First-principles data

monoclinic HfO2 (space group #14), Al–Cu complex (Al_{Hf}–Cu_{i}), charge +1, spin 1/2, about C1 symmetry, nucleus: Hf with 7 O at 2.04 to 2.22 Å, 3.88 Å from the atom with the most spin by HSE06 (remark: hardly checked against measurements for such a metal; the isotropic part lacks core polarization) -> ¹⁷⁷Hf Fermi contact hyperfine interaction 3.08 MHz, ¹⁷⁷Hf anisotropic hyperfine parameter b (A∥ = a + 2b) 0.73 MHz